Task: estimate the PBEsol result for Ga4InAlP4As2 (Cm, No. 8).
Answer: average bond length from In to its 4 closest atoms 2.550 Å and average bond length from Al to its 4 closest atoms 2.413 Å

Task: estimate the PBEsol result for Al2In2GaAs5 (Pm).
Answer: average bond length from In to its 4 closest atoms 2.609 Å and average bond length from Al to its 4 closest atoms 2.467 Å

Q: What does PBE give for InAl5P4As2 (Cm, No. 8)?
A: The average bond length from In to its 4 closest atoms is 2.554 Å and the average bond length from Al to its 4 closest atoms is 2.430 Å.

Task: estimate the PBEsol result for Al2Ga4InYN8 (Cm, No. 8).
Answer: average bond length from In to its 4 closest atoms 2.138 Å and average bond length from Y to its 4 closest atoms 2.178 Å

Task: estimate the PBEsol result for In3Al3SbAs4P (Cm, No. 8).
Answer: average bond length from In to its 4 closest atoms 2.631 Å and average bond length from Al to its 4 closest atoms 2.496 Å

Q: What does PBEsol give for InGa5As2P4 (P1)?
A: The average bond length from In to its 4 closest atoms is 2.546 Å.

Task: estimate the r2SCAN result for GaIn3Hg2Se8 (C2, No. 5).
Answer: average bond length from In to its 4 closest atoms 2.607 Å and average bond length from Ga to its 4 closest atoms 2.432 Å